Relaxed structures from a DFT study of ScCp3 adsorbed on Sc/Si-terminated ScSi(010) (axes c < a < b)

They can include metastable forms and reference structures, such as a clean host or a free molecule. Learned potentials proposed many of the starting structures, and made any amorphous part.

A slab (C15H15Sc45Si44), relaxed in rev-vdW-DF2 with the first 44 atoms held:
119
Lattice="13.552 0 0 -4.034 11.804 0 0 0 30" pbc="T T F"
Sc 0.741 0.536 6
Sc 8.998 1.61 6
Sc 3.703 2.683 6
Sc 11.96 3.756 6
Sc 6.666 4.829 6
Sc 1.371 5.902 6
Sc 9.628 6.975 6
Sc 4.334 8.048 6
Sc -0.961 9.121 6
Sc 7.296 10.194 6
Sc 2.001 11.267 6
Si 3.388 0 6.562
Si 11.645 1.073 6.562
Si 6.35 2.146 6.562
Si 1.056 3.219 6.562
Si 9.313 4.292 6.562
Si 4.018 5.365 6.562
Si -1.276 6.439 6.562
Si 6.981 7.512 6.562
Si 1.686 8.585 6.562
Si 9.943 9.658 6.562
Si 4.649 10.731 6.562
Si 10.164 0 8.182
Si 4.869 1.073 8.182
Si -0.425 2.146 8.182
Si 7.832 3.219 8.182
Si 2.537 4.292 8.182
Si 10.794 5.365 8.182
Si 5.5 6.439 8.182
Si 0.205 7.512 8.182
Si 8.462 8.585 8.182
Si 3.167 9.658 8.182
Si -2.127 10.731 8.182
Sc 7.517 0.536 8.744
Sc 2.222 1.61 8.744
Sc 10.479 2.683 8.744
Sc 5.184 3.756 8.744
Sc -0.11 4.829 8.744
Sc 8.147 5.902 8.744
Sc 2.852 6.975 8.744
Sc -2.442 8.048 8.744
Sc 5.815 9.121 8.744
Sc 0.52 10.194 8.744
Sc 8.777 11.267 8.744
Sc 10.178 0.001 10.931
Sc -0.425 2.141 10.946
Sc 7.832 3.217 10.946
Sc 5.48 6.435 10.949
Sc 0.199 7.504 10.936
Sc 8.468 8.588 10.932
Sc 3.162 9.656 10.916
Sc -2.13 10.729 10.94
Sc 4.887 1.081 10.952
Sc 2.543 4.296 10.966
Sc 10.783 5.356 10.956
Si 7.531 0.535 11.495
Si 2.241 1.62 11.503
Si 10.48 2.683 11.513
Si 5.176 3.759 11.532
Si -0.111 4.825 11.504
Si 8.136 5.902 11.481
Si 2.84 6.966 11.515
Si -2.452 8.04 11.495
Si 5.812 9.117 11.468
Si 0.519 10.192 11.483
Si 8.784 11.265 11.497
Si 6.681 4.826 13.082
Si 4.318 8.084 13.09
Si 2.004 11.251 13.122
Si 0.753 0.533 13.169
Si 9.025 1.591 13.151
Si 3.721 2.689 13.172
Si 11.952 3.75 13.184
Si 1.36 5.905 13.166
Si 9.605 6.968 13.152
Si -0.966 9.12 13.162
Si 7.295 10.175 13.158
Sc 4.654 10.716 13.54
Sc 11.66 1.054 13.57
Sc 1.059 3.217 13.583
Sc -1.286 6.441 13.573
Sc 6.934 7.492 13.578
Sc 1.682 8.592 13.56
Sc 9.937 9.648 13.573
Sc -0.634 11.801 13.569
Sc 6.436 2.147 13.675
Sc 9.237 4.259 13.682
Sc 4.042 5.449 13.931
H 6.844 0.664 15.274
H 5.828 4.181 15.37
H 10.334 4.576 15.605
C 5.301 6.273 15.926
H 8.491 6.541 15.949
H 6.226 6.86 15.91
C 5.221 4.837 16.065
C 6.754 1.273 16.197
H 4.604 1.887 16.231
C 4.018 6.815 16.176
H 3.782 7.875 16.229
C 3.833 4.535 16.291
H 3.404 3.543 16.389
C 9.542 4.619 16.377
C 3.117 5.745 16.382
C 8.675 5.723 16.643
H 2.051 5.842 16.578
C 5.543 1.762 16.769
Sc 7.303 3.567 16.764
H 8.756 0.889 17.133
C 7.732 1.243 17.239
C 9.602 3.834 17.57
H 10.216 2.948 17.712
C 8.176 5.594 17.954
C 5.787 2.083 18.124
C 7.128 1.737 18.423
H 7.46 6.26 18.432
C 8.752 4.432 18.535
H 5.072 2.528 18.813
H 7.608 1.837 19.392
H 8.593 4.087 19.553
